Computed values

compound; case; functional; remark; E_ads (negative for stable adsorption) [eV]
InMe3 adsorbed on α-quartz SiO2(10-10) with 7.6 vicinal silanols per nm²; adsorbed as the whole molecule, 0.76 per square nanometre; ωB97M-V//r2SCAN+rVV10; the same calculation in r2SCAN+rVV10 missed its lab check; -0.78
Cl2 on fluorinated r-SnO2(110) with terminal and bridging F densities of 4.7 and 4.7 nm⁻²; adsorbed as the whole molecule, 0.78 per square nanometre; RPBE-D3//r2SCAN+rVV10; "not checked against measurements; the gap nearly closes, so it's sensitive to the cell and method; depends on the slab's thickness"; -0.24